DFT results

crystal & space group & method & Ag-site V$_{zz}$ [×10²¹ V/m²] & EFG asymmetry parameter η at the Ag site & Ga-site V$_{zz}$ [×10²¹ V/m²] & EFG asymmetry parameter η at the Ga site & magnitude of the Ga quadrupole coupling constant [MHz] & highest pure quadrupole resonance frequency of gallium [MHz] \\
\hline
Ag$_2$Ga$_2$Al$_3$ & No. 2 & r2SCAN meta-GGA & -0.70 & 0.77 & 1.61 & 0.76 & 6.67 & 3.64 \\